C15 NbCr2 (space group Fd-3m), Ta substituting for Nb, 1 in 8 | r²SCAN+rVV10 (remark: doubtful) | electronic DOS in a window of about ±0.4 eV centered on the Fermi energy 0.909 states/eV per atom